Calculated properties

Task: estimate the MN15-L result for trigonal Fe₃Co₂PtNi₆ (P3m1, no. 156).
Answer: density of states within about 0.4 eV of the Fermi level 0.983 states/eV per atom, spin polarisation near the Fermi level -74.27 % and largest spin moment on one atom 3.103 μB

Q: What does DFT-HSE06 give for a tetragonal Ca₉In₄(101) slab (I4/m, no. 87) (film thickness 9.8 Å)?
A: The density of states within about 0.2 eV of the Fermi level is 0.529 states/eV per atom.

Q: What does DFT-HSE06 give for Li substituting for Hg (site 2 of 2) in trigonal MgHg₂ZnS₄ (P3m1, no. 156) (1 out of 8)?
A: The calculated widest gap near the Fermi level is 1.726 eV and the calculated gap between filled and empty levels is 0.000 eV.

Q: What does DFT-HSE06 give for a neutral vacancy on the La sublattice (next to 7 Ga and 4 La) in triclinic La₃Ga₃Al (P-1, no. 2) (supercell size: 28 atoms)?
A: The density of states within about 0.4 eV of the Fermi level is 0.546 states/eV per atom.

Q: What does DFT-r2SCAN give for Br substituting for I in a sheet of CaI₂ (1 out of 24)?
A: The ionization potential is 7.09 eV.

Task: estimate the DFT-HSE06 result for Cs2K4I5Br (Amm2).
Answer: energy of mixing from CsK2Br3 and CsK2I3 in the I4/mmm structure 8.504 meV/atom

Task: estimate the DFT-HSE06 result for Be substituting for Ge in chalcopyrite ZnGeP2 (I-42d) (1 in 10).
Answer: calculated widest gap near the Fermi level 1.799 eV and calculated gap between filled and empty levels 0.000 eV
Experiment gives undoped ZnGeP2 (chalcopyrite, I-42d) a band gap of 2.2 eV (298 K).

Task: estimate the DFT-HSE06 result for orthorhombic Mo₂VReTe₈ (Pmm2, no. 25) (remark: doubtful).
Answer: largest spin moment on one atom 1.676 μB